Simulation summary

- ReNbS2Se2 (P-6m2, no. 187), [1-100] axis strained uniaxially by -1%: r2SCAN+D3(BJ) average lateral strain 0.369 %
- VInO3 (R3c, no. 161), [0001] axis strained uniaxially by -3.6%: DFT-PBEsol average lateral strain 1.024 %
- chalcopyrite copper indium diselenide, [001] axis strained uniaxially by -1%: DFT-PBE average lateral strain 0.395 %
- ordered Na0.6Li0.4F (R-3m, no. 166), [0001] axis strained uniaxially by +1.5%: DFT-PBEsol average lateral strain -0.358 %
- Sn4C3Ge (P3m1, no. 156), [1-100] axis strained uniaxially by +1%: rev-vdW-DF2 average lateral strain -0.334 %
- dinickel germanide (P6_3/mmc, no. 194), [0001] axis strained uniaxially by +3%: DFT-PBEsol average lateral strain -0.635 %
- AlGa6As7 (R3m, no. 160), [1-100] axis strained uniaxially by +3%: DFT-PBEsol average lateral strain -0.663 %
- Al4CuAu (I422, no. 97), [001] axis strained uniaxially by +1%: DFT-PBEsol average lateral strain -0.230 %
- gray arsenic, [1-100] axis strained uniaxially by -1.2%: PBE+D3(BJ) average lateral strain 0.393 %
- Li9Ge4 (P63/mmc), +2.4% uniaxial strain along [0001]: DFT-PBE average lateral strain 0.061 %
- Nb5ZrCN5 (P3m1, no. 156), [11-20] axis strained uniaxially by +3%: DFT-r2SCAN average lateral strain -0.676 %
- barium manganite (P6_3cm, no. 185), [0001] axis strained uniaxially by +0.5%: DFT-PBEsol average lateral strain -0.041 %
- Ir6LaLuB4 (P6/mmm, no. 191), [0001] axis strained uniaxially by -1.5%: DFT-PBE average lateral strain 0.510 %
- Sr2N (R-3m), +1.6% uniaxial strain along [0001]: DFT-PBEsol average lateral strain -0.063 %
- CsP4F13 (I-4, no. 82), [001] axis strained uniaxially by -2.25%: DFT-PBE average lateral strain 0.880 %
- Zn2AsBr (R3m, no. 160), [11-20] axis strained uniaxially by +2.25%: DFT (LDA) average lateral strain -0.774 %
- Li2SrHfGe2 (P-62m), -2.4% uniaxial strain along [11-20]: DFT-PBE average lateral strain 0.484 %
- LuLaCO (R3m, no. 160), [0001] axis strained uniaxially by +1.5%: DFT-PBEsol average lateral strain -0.363 %
- briartite (FeCu2GeS4), [001] axis strained uniaxially by -1.6%: DFT-PBE (remark: not the ground state) average lateral strain 0.578 %
- PdMnTe2 (P-3m1, no. 164), [0001] axis strained uniaxially by -0.5%: DFT-PBEsol average lateral strain 0.205 %
- Hf3ZrO8 (P-42m), -0.5% uniaxial strain along [001]: DFT-PBE average lateral strain 0.048 %
- tantalum dioxyfluoride (P4/mmm, no. 123), [110] axis strained uniaxially by -1.5%: DFT-PBEsol average lateral strain 0.526 %
- IrRu4 (P-3m1, no. 164), [0001] axis strained uniaxially by -1%: DFT-PBE average lateral strain 0.232 %
- α-boron suboxide, [1-100] axis strained uniaxially by +1.6%: DFT-PBEsol average lateral strain -0.244 %
- silicon-XII, [0001] axis strained uniaxially by -0.5%: DFT-PBE average lateral strain 0.090 %
- InBNSb (R3m, no. 160), [11-20] axis strained uniaxially by -1.5%: DFT-PBEsol average lateral strain 0.351 %
- Zn2CdS3 (P3m1, no. 156), [11-20] axis strained uniaxially by +1.5%: DFT-PBE average lateral strain -0.456 %
- TaNb4N5 (P-6m2), +1% uniaxial strain along [11-20]: DFT-r2SCAN average lateral strain -0.229 %
- FeScGe (P-62m, no. 189), [0001] axis strained uniaxially by +1.6%: DFT-PBE average lateral strain -0.482 %
- Sn2Pb3Se2Te3 (I4mm, no. 107), [110] axis strained uniaxially by -1.5%: DFT-PBE average lateral strain 0.184 %
- w-boron nitride, [1-100] axis strained uniaxially by -1%: DFT (LDA) average lateral strain 0.100 %
- NiRuGdSi2 (I-4m2, no. 119), [001] axis strained uniaxially by +1.5%: DFT-PBE average lateral strain -0.397 %